First-principles data

Q: What does DFT-r2SCAN give for SrCd<sub>2</sub>N<sub>2</sub> [P-3m1, No. 164]?
A: The G<sub>H</sub> is 53.98 GPa, the Hill-averaged Young's modulus is 136.9 GPa, the elastic stiffness constant C<sub>11</sub> is 176.6 GPa, the elastic stiffness constant C<sub>12</sub> is 59.07 GPa, the elastic stiffness constant C<sub>13</sub> is 69.57 GPa and the elastic stiffness constant C<sub>33</sub> is 138.3 GPa.

Task: estimate the DFT-r2SCAN result for Rb<sub>2</sub>CdPbTe<sub>4</sub> [I-42m, No. 121] (on the lattice of Rb2CdGeTe4).
Answer: G<sub>H</sub> 10.93 GPa, Hill-averaged Young's modulus 27.89 GPa, elastic stiffness constant C<sub>11</sub> 34.41 GPa, elastic stiffness constant C<sub>12</sub> 13.13 GPa and elastic stiffness constant C<sub>13</sub> 11.38 GPa

Task: estimate the PET-MAD-S 1.6 (machine-learned potential) result for Zr<sub>6</sub>CO<sub>2</sub> [P-31m, No. 162].
Answer: G<sub>H</sub> 65.33 GPa, Hill-averaged Young's modulus 169.7 GPa, elastic stiffness constant C<sub>11</sub> 231.8 GPa, elastic stiffness constant C<sub>12</sub> 100.8 GPa, elastic stiffness constant C<sub>13</sub> 88.09 GPa and elastic stiffness constant C<sub>33</sub> 245.8 GPa

Q: What does DFT-PBEsol give for CaB<sub>2</sub>GeO<sub>6</sub> [R-3, No. 148]?
A: The G<sub>H</sub> is 71.17 GPa, the Hill-averaged Young's modulus is 182.1 GPa, the elastic stiffness constant C<sub>11</sub> is 322.9 GPa, the elastic stiffness constant C<sub>12</sub> is 96.42 GPa and the elastic stiffness constant C<sub>13</sub> is 79.92 GPa.

Q: What does PET-OMat-S (machine-learned potential) give for VRu [Imma, No. 74]?
A: The G<sub>H</sub> is 100.3 GPa, the Hill-averaged Young's modulus is 263.2 GPa, the energy per atom referenced to the CsCl-type structure is 7.46 meV atom⁻¹, the ν<sub>H</sub> is 0.313, the longitudinal sound velocity v<sub>l</sub> (polycrystalline) is 6.285 km/s and the polycrystalline shear wave velocity is 3.282 km/s.

Q: What does PET-OMat-S (machine-learned potential) give for SnPb<sub>2</sub>STe<sub>2</sub> [C2/c, No. 15]?
A: The G<sub>H</sub> is 20.72 GPa, the Hill-averaged Young's modulus is 53.59 GPa, the ω<sub>max</sub>(Γ) of the simulation cell is 165.1 cm⁻¹, the energy relative to the Imm2 ordering is 0.934 meV atom⁻¹, the ν<sub>H</sub> is 0.293 and the longitudinal sound velocity v<sub>l</sub> (polycrystalline) is 3.150 km/s.

Q: What does PET-OMAD-S (machine-learned potential) give for Na2HgSnSSe3 [Cm]?
A: The G<sub>H</sub> is 8.15 GPa, the Hill-averaged Young's modulus is 22.12 GPa, the ν<sub>H</sub> is 0.357, the longitudinal sound velocity v<sub>l</sub> (polycrystalline) is 2.729 km/s, the polycrystalline shear wave velocity is 1.286 km/s and the θ<sub>D</sub> from elastic constants is 144.1 K.

Q: What does PET-OMat-S (machine-learned potential) give for TiNi<sub>6</sub>Ge [P4/mmm, No. 123]?
A: The G<sub>H</sub> is 89.46 GPa, the Hill-averaged Young's modulus is 232.1 GPa, the elastic stiffness constant C<sub>11</sub> is 274.7 GPa, the elastic stiffness constant C<sub>12</sub> is 150.3 GPa, the elastic stiffness constant C<sub>13</sub> is 149.9 GPa and the elastic stiffness constant C<sub>33</sub> is 269.0 GPa.

Q: What does DFT-r2SCAN give for GaInAl2N4 [C2/m] (on the lattice of ScInAl2N4)?
A: The G<sub>H</sub> is 120.6 GPa, the Hill-averaged Young's modulus is 299.0 GPa, the ν<sub>H</sub> is 0.239, the longitudinal sound velocity v<sub>l</sub> (polycrystalline) is 7.641 km/s and the polycrystalline shear wave velocity is 4.472 km/s.

Task: estimate the PET-OMat-S (machine-learned potential) result for CdGa<sub>2</sub> [I4/mmm, No. 139].
Answer: G<sub>H</sub> 5.71 GPa, Hill-averaged Young's modulus 16.43 GPa, elastic stiffness constant C<sub>11</sub> 52.32 GPa, elastic stiffness constant C<sub>12</sub> 39.99 GPa, elastic stiffness constant C<sub>13</sub> 40.95 GPa and elastic stiffness constant C<sub>33</sub> 54.45 GPa

Q: What does SevenNet-l3i5 (machine-learned potential) give for La2V2C3 [C2/m]?
A: The G<sub>H</sub> is 30.67 GPa, the Hill-averaged Young's modulus is 83.93 GPa, the ν<sub>H</sub> is 0.368, the longitudinal sound velocity v<sub>l</sub> (polycrystalline) is 4.920 km/s, the polycrystalline shear wave velocity is 2.245 km/s and the θ<sub>D</sub> from elastic constants is 297.7 K.

Task: estimate the SevenNet-0 (machine-learned potential) result for Li<sub>3</sub>CoC<sub>4</sub> [Immm, No. 71].
Answer: G<sub>H</sub> 31.52 GPa, Hill-averaged Young's modulus 80.56 GPa, ν<sub>H</sub> 0.278, longitudinal sound velocity v<sub>l</sub> (polycrystalline) 6.216 km/s, polycrystalline shear wave velocity 3.448 km/s and θ<sub>D</sub> from elastic constants 530.6 K